Calculations on the initial uptake of bis(ethylcyclopentadienyl)ruthenium after the inhibitor diethyl sulfide (100 Pa; a layer with a one-molecule gap in each cell wherever it stays) on bare Ru(0001) versus methylated amorphous SiO2 (a model of SiOCH), with 2.8 Si-CH3 and 1.4 OH per nm² (precursor at 10 Pa) with transition-state theory on optB88-vdW//r2SCAN+rVV10 (no better than guessing on published processes) (remark: r2SCAN+rVV10 missed its lab check on sticking probabilities; first steps on ideal surfaces, not a film's selectivity; one patch of a glass that a learned potential made; the limits are for a further step that takes 1 s or no time; the slab may have a lower form; this approach missed its lab check on selectivity; uptake on Ru(0001) is rough; uptake on SiOCH may be too high) yield a lower limit of log10 r_uptake(Ru(0001)) − log10 r_uptake(SiOCH) at 150 °C of 13.9 and an upper bound for the uptake rate on Ru(0001) relative to that on SiOCH, as log10, at 150 °C of 17.6.